Simulation summary

In₂O₃ in the amorphous state, O atom (bonded to 4 In; 3.72 Å from the defect) at an O vacancy with one H 2.6 Å away (charge -1; as H on metal; the missing O was bonded to 4 In; the metals nearest to the vacant site are In at 1.8 Å, In at 2.1 Å, In at 2.3 Å, In at 3.0 Å and In at 3.9 Å) by r²SCAN (remark: not checked against measurements; a learned potential made the glass; it may ionize in a larger cell; metals trap two of the electrons, and in HSE06 such forms are almost never as stable as charge +1; without the cell's charged background, about 0.2 eV higher per unit of positive charge; with the core hole its sign may differ) => initial-state O 1s binding energy relative to the average for oxygen in the defect-free film 0.34 eV, ΔEB(O 1s, initial state) with respect to the same site in the defect-free cell -0.15 eV
amorphous indium zinc oxide with an atomic In:Zn ratio of 5:1, O atom (bonded to 3 In and 1 Zn; 3.84 Å from the defect) at an O vacancy holding one H (charge -1; as H on metal; the missing O was bonded to 4 In; nearest metals In at 1.9 Å, In at 2.0 Å, In at 2.3 Å, In at 2.9 Å and Zn at 3.7 Å) by r²SCAN (remark: not checked against measurements; a learned potential made the glass; it may ionize in a larger cell; metals trap two of the electrons, and in HSE06 such forms are almost never as stable as charge +1; without the cell's charged background, about 0.2 eV higher per unit of positive charge; with the core hole its sign may differ) => initial-state O 1s binding energy relative to the average for oxygen in the defect-free film 0.41 eV, ΔEB(O 1s, initial state) with respect to the same site in the defect-free cell -0.14 eV
In-Ga-Zn oxide (amorphous, 1:2:1 metal atomic ratio), O atom (bonded to 2 Ga and 1 Zn; 2.73 Å from the defect) at an O vacancy holding one H (charge +1; as H on metal; the missing O was bonded to 2 Ga and 1 Zn; nearest metals Ga at 1.7 Å, Zn at 2.2 Å, Ga at 2.9 Å, Ga at 3.0 Å and Zn at 3.3 Å) by r²SCAN (remark: not checked against measurements; a learned potential made the glass; includes a lasting rearrangement of the glass; without the cell's charged background, about 0.2 eV higher per unit of positive charge; with the core hole its sign may differ) => initial-state O 1s binding energy relative to the average for oxygen in the defect-free film -0.69 eV, ΔEB(O 1s, initial state) with respect to the same site in the defect-free cell 0.04 eV
amorphous gallium zinc oxide with an atomic Ga:Zn ratio of 1:2, O atom (bonded to 2 Ga and 1 Zn; 2.73 Å from the defect) at an O vacancy with one H 2.4 Å away (charge -1; as H on metal; the missing O was bonded to 1 Ga and 3 Zn; the metals nearest to the vacant site are Zn at 1.6 Å, Ga at 1.8 Å, Zn at 2.0 Å, Zn at 2.5 Å and Zn at 3.5 Å) by r²SCAN (remark: not checked against measurements; a learned potential made the glass; metals trap two of the electrons, and in HSE06 such forms are almost never as stable as charge +1; without the cell's charged background, about 0.2 eV higher per unit of positive charge; with the core hole its sign may differ) => initial-state O 1s binding energy relative to the average for oxygen in the defect-free film 0.03 eV, ΔEB(O 1s, initial state) with respect to the same site in the defect-free cell -0.10 eV
In-Ga-Zn oxide (amorphous, 3:1:1 metal atomic ratio), O atom (bonded to 2 In and 1 Ga; to 3 In and 1 Ga without the defect; 2.59 Å from the defect) at an O vacancy with one H 3.6 Å away (charge -1; as H on metal; the missing O was bonded to 3 In; the metals nearest to the vacant site are Ga at 1.7 Å, In at 1.7 Å, In at 2.3 Å, In at 3.1 Å and In at 3.1 Å) by r²SCAN (remark: not checked against measurements; a learned potential made the glass; it may ionize in a larger cell; metals trap two of the electrons, and in HSE06 such forms are almost never as stable as charge +1; without the cell's charged background, about 0.2 eV higher per unit of positive charge; with the core hole its sign may differ) => initial-state O 1s binding energy relative to the average for oxygen in the defect-free film 0.13 eV, ΔEB(O 1s, initial state) with respect to the same site in the defect-free cell -0.23 eV
amorphous indium zinc oxide with an atomic In:Zn ratio of 2:1, O atom (bonded to 2 In and 1 Zn; 3.48 Å from the defect) at an O vacancy (charge 0; the missing O was bonded to 3 In and 1 Zn; nearest metals In at 1.6 Å, In at 2.1 Å, In at 2.4 Å, Zn at 2.7 Å and In at 3.7 Å) by r²SCAN (remark: not checked against measurements; a learned potential made the glass; it may ionize in a larger cell; with the core hole its sign may differ) => initial-state O 1s binding energy relative to the average for oxygen in the defect-free film -0.37 eV, ΔEB(O 1s, initial state) with respect to the same site in the defect-free cell -0.08 eV
In-Ga-Zn oxide (amorphous, 1:1:2 metal atomic ratio), O atom (bonded to 2 Ga and 1 Zn; 3.49 Å from the defect) at interstitial H (charge +1; as a hydroxyl; nearest metals Ga at 2.5 Å, Zn at 2.6 Å, Ga at 2.7 Å, In at 2.7 Å and In at 2.8 Å) by r²SCAN (remark: not checked against measurements; a learned potential made the glass; includes a lasting rearrangement of the glass; without the cell's charged background, about 0.2 eV higher per unit of positive charge; with the core hole its sign may differ) => initial-state O 1s binding energy relative to the average for oxygen in the defect-free film 0.38 eV, ΔEB(O 1s, initial state) with respect to the same site in the defect-free cell 0.35 eV
amorphous Ga-Zn oxide (Ga:Zn = 1:1), O atom (bonded to 1 Ga and 2 Zn; to 1 Ga and 3 Zn without the defect; 2.36 Å from the defect) at interstitial H (charge +1; as a hydroxyl; nearest metals Ga at 2.4 Å, Zn at 2.6 Å, Ga at 2.7 Å, Zn at 2.9 Å and Ga at 3.1 Å) by r²SCAN (remark: not checked against measurements; a learned potential made the glass; without the cell's charged background, about 0.2 eV higher per unit of positive charge; with the core hole its sign may differ) => initial-state O 1s binding energy relative to the average for oxygen in the defect-free film -0.21 eV, ΔEB(O 1s, initial state) with respect to the same site in the defect-free cell -0.38 eV